Calculations on zirconium tantalum nitride (Zr4TaN7) in C2/m with HSE06, of the electrons alone, at long wavelengths yield a birefringence of 0.484 and a refractive index of 3.231. Calculations on Sr2Dy2CuAuTe6 in P21/m with r2SCAN+rVV10 yield a density of 7.12 g/cm³ and an energy above competing phases of 4 meV/atom. With Boltzmann equation in r2SCAN+U, we obtain for ordered Cs0.5K0.5Ti2V3O12 in R-3 (temperature: 300) a mean lattice thermal conductivity at 300 K by the Boltzmann equation in r2SCAN+U of 1.34 W/(m K), a lattice thermal conductivity in its worst direction at 300 K by the Boltzmann equation in r2SCAN+U of 1.32 W/(m K), a ratio of the best direction's lattice thermal conductivity to the worst's at 300 K by the Boltzmann equation in r2SCAN+U of 1.03, a mean width of the phonons, as a share of their frequency, in r2SCAN+U at 300 K of 5.5 % and a share of the lattice thermal conductivity that is tunnelling between modes in r2SCAN+U at 300 K of 62 %. Calculations on a (10-1) slab of Cs2CdGeSe4 in C2/c with r2SCAN+rVV10 yield a surface energy of 0.27 J/m². With r2SCAN+rVV10, we obtain for HgAsP in R3m a formation energy of 0.06 eV per atom. With DFT (r2SCAN), we obtain for Nb6Mo3PtIn2 in P42/mmc a formation energy of -0.10 eV per atom. Calculations on a (012) slab of Mn-Fe compound Mn3Fe in Pmmm with DFT (r2SCAN) yield a work function of 4.46 eV. Calculations on Ge3N4 in I-43d with hybrid DFT (HSE06) yield a theoretical band gap of 3.42 eV. With hybrid DFT (HSE06), we obtain for ordered GdScW0.75Mo0.25O6 in P1 a theoretical least direct gap of 4.26 eV. Calculations on PmPt2B2C in I4/mmm with DFT (r2SCAN) yield a volume of 13.1 Å³ per atom. With DFT (r2SCAN), we obtain for a (221) slab of δ′-LiAl3 a work function of 3.99 eV. Calculations on a (001) slab of Ra2SiO4 in Pnma with DFT (r2SCAN) yield a surface energy of 0.63 J/m².